{"formula": "Cd4S3Se", "sg": "Pmn21", "case": "(010) surface, 14.4 Å film", "xc": "DFT (PBEsol)", "ionization potential [eV]": 5.82}
{"formula": "KNaMoO₂F₄", "sg": "P4/nmm", "case": "(100) facet, 6.0 Å film", "xc": "BEEF-vdW", "ionization potential [eV]": 7.50}
{"formula": "RaCd₂Sb₂", "sg": "P-3m1", "case": "(10-11) facet, 11.1 Å film", "xc": "r2SCAN meta-GGA", "ionization potential [eV]": 3.77}
{"formula": "CdZn₃Se₂Te₂", "sg": "Cm", "case": "(010) facet, 6.3 Å film", "xc": "r2SCAN meta-GGA", "ionization potential [eV]": 5.86}